r²SCAN predicts that cubic Laves phase PrPt$_{2}$ (remark: 4f levels left out) has a computed band gap E$_{g}$ of 0.00 eV. HSE06 predicts that CaSnSe2 (P4/mmm) (remark: without spin-orbit coupling) has a computed band gap E$_{g}$ of 0.00 eV. r²SCAN gives KMg$_{2}$FeAlSi$_{3}$O$_{12}$ (P1) a computed band gap E$_{g}$ of 1.84 eV. an optimally tuned hybrid with spin-orbit coupling gives Cu$_{2}$CdSiSeS$_{3}$ (Cm) a computed band gap E$_{g}$ of 2.39 eV. HSE06 predicts that Mg$_{2}$SnGeAs$_{4}$ (I$\bar{4}$) has a computed band gap E$_{g}$ of 1.44 eV. r2SCAN+rVV10 predicts that PdTeI2 (P21/m) has a computed band gap E$_{g}$ of 0.00 eV. r2SCAN+rVV10 gives CdAsP (I212121) a computed band gap E$_{g}$ of 0.83 eV. HSE06 gives Rb$_{2}$PdP$_{2}$ (Cmcm) a computed band gap E$_{g}$ of 1.80 eV. DD-RSH-CAM with spin-orbit coupling gives AgCd$_{2}$AlS$_{4}$ (I$\bar{4}$2m) a computed band gap E$_{g}$ of 3.12 eV. HSE06 predicts that Ag₂HgSnTe₄ (I4̄2m) (remark: without spin-orbit coupling) has a computed band gap E$_{g}$ of 0.25 eV. DD-r2SCANH with spin-orbit coupling gives CaFe2O4-type BaLa$_{2}$O$_{4}$ a computed band gap E$_{g}$ of 5.37 eV. HSE06 predicts that Sc$_{2}$TiO$_{5}$ (Pnma) has a computed band gap E$_{g}$ of 4.90 eV.